At the rev-vdW-DF2 level, P substituting for W in free-standing monolayer 2H-WS<sub>2</sub> (remark: such values missed their lab check) shows a (+1/0) level relative to the valence band maximum of -0.06 eV, a donor ionization energy (+1/0) of 1.92 eV, an ε(+1/0) vs. vacuum of -5.99 eV, an acceptor ionization energy (0/-1) of 0.94 eV, a (0/-1) level's depth below the conduction band minimum of 0.93 eV and an ε(0/-1) vs. vacuum of -4.99 eV. At the r2SCAN meta-GGA level, a Se dopant on an O site in cubic diindium trioxide (M<sub>tot</sub> = 1 μ_B at q = +3, M<sub>tot</sub> = 0 μ_B at q = +2, metastable state at q = +2) (remark: it has rearranged away from the named sites; one charge is never the lowest (negative U); this method missed its lab check) shows a (+3/+2) level relative to the valence band maximum of 0.56 eV and a (+3/+2) level's depth below the conduction band minimum of 1.11 eV. According to r2SCAN+rVV10 with HSE06 band edges + a hydrogenic model with r2SCAN's band mass, a N dopant on a Te site in Bi<sub>3</sub>SbTe<sub>6</sub> [R-3m, #166] (ordered alloy, 3-fold Bi-coordinated 6c site, mean host bond length 3.07 Å) (remark: a lower state may be missing; spin-orbit coupling matters here, and is left out; this method missed its lab check) has an acceptor ionization energy (0/-1) of 0.00 eV and a (0/-1) level's depth below the conduction band minimum of 0.70 eV. At the HSE06 hybrid DFT level, a C interstitial defect in Al<sub>7</sub>BN<sub>8</sub> [Cm, #8] (ordered alloy) (remark: a lower state may be missing; a charge may not be stable; the host's gap may be too narrow; this method missed its lab check) shows a (+2/+1) level relative to the valence band maximum of 2.44 eV, a (+2/+1) level's depth below the conduction band minimum of 2.60 eV, a (+1/0) level relative to the valence band maximum of 2.66 eV and a donor ionization energy (+1/0) of 2.38 eV. As measured, Ge (Fd-3m) has a defect level above the valence band of 0.06 eV (for Cd, acceptor, first ionization level (E1)). At the HSE06 hybrid DFT level, a Cd substitutional in alpha-germanium (lowest-energy configuration for each charge state) shows an acceptor ionization energy (0/-1) of 0.08 eV, a shift per unit pressure of the (0/-1) defect level measured from the valence band edge, E<sub>T</sub> − E<sub>V</sub> of 2 meV/GPa and a pressure coefficient of the (0/-1) transition level relative to the conduction band, as depth below the CBM of 49 meV/GPa. At the PBEsol on r2SCAN geometries level, an extra In atom in amorphous SiOₓ with x = 1.75 (most stable site in each amorphous cell, cell-averaged) (remark: not checked against measurements; the glass is a bond-switching model) shows a (+1/0) level relative to the valence band maximum of 2.98 eV. According to r2SCAN meta-GGA, a vanadium dopant on a Si site adjacent to a C monovacancy in 4H-carborundum [P6<sub>3</sub>mc, #186] (lowest-energy configuration for each charge state) (remark: the spin is unsure; not checked against measurements) has a (+1/0) level relative to the valence band maximum of 1.13 eV, a shift per unit pressure of the (+1/0) defect level measured from the valence band edge, E<sub>T</sub> − E<sub>V</sub> of -5 meV/GPa and a pressure coefficient of the (+1/0) transition level relative to the conduction band, as depth below the CBM of 8 meV/GPa. At the r2SCAN with HSE06 band edges level, an Au dopant on a Si site in silicon carbodiimide nitride (Si<sub>2</sub>CN<sub>4</sub>) [Aea2, #41] (remark: spin-orbit coupling matters here, and is left out; less sure for a partly filled d or f shell; the host's gap may be too narrow) shows an acceptor ionization energy (0/-1) of 1.74 eV, a (0/-1) level's depth below the conduction band minimum of 4.03 eV, a (-1/-2) level relative to the valence band maximum of 2.74 eV and a (-1/-2) level's depth below the conduction band minimum of 3.03 eV. According to DD-r2SCAN, the La–Li complex (La<sub>Hf</sub>–Li<sub>i</sub>) in monoclinic hafnium(IV) oxide (lowest-energy configuration for each charge state) (remark: not checked against measurements) has a (+2/+1) level relative to the valence band maximum of 0.62 eV, a shift per unit pressure of the (+2/+1) defect level measured from the valence band edge, E<sub>T</sub> − E<sub>V</sub> of 38 meV/GPa and a pressure coefficient of the (+2/+1) transition level relative to the conduction band, as depth below the CBM of -30 meV/GPa. According to HSE06 hybrid DFT, a C dopant on a F site in calcium difluoride (CaF<sub>2</sub>) [Fm-3m, #225] (remark: the host's gap may be too narrow) has a (+3/+2) level relative to the valence band maximum of 3.67 eV, a (+3/+2) level's depth below the conduction band minimum of 5.78 eV, a (+2/+1) level relative to the valence band maximum of 4.10 eV, a (+2/+1) level's depth below the conduction band minimum of 5.35 eV, a (-1/-2) level relative to the valence band maximum of 8.23 eV and a (-1/-2) level's depth below the conduction band minimum of 1.21 eV. At the HSE06 hybrid DFT level, Nb-for-In substitution in a freestanding monolayer of InSe (remark: the defect holds the carrier little better than the perfect sheet does; such values missed their lab check) shows a (+2/+1) level relative to the valence band maximum of -0.16 eV, a (+2/+1) level's depth below the conduction band minimum of 2.43 eV and an ε(+2/+1) vs. vacuum of -6.60 eV. At the DD-RSH-CAM level, Al on Ti's site in tetragonal BaTiO3 [P4mm] (remark: the perfect host is probably unstable at 0 K; this method missed its lab check) shows a (+1/-1) level relative to the valence band maximum of 1.33 eV and a (+1/-1) level's depth below the conduction band minimum of 2.99 eV.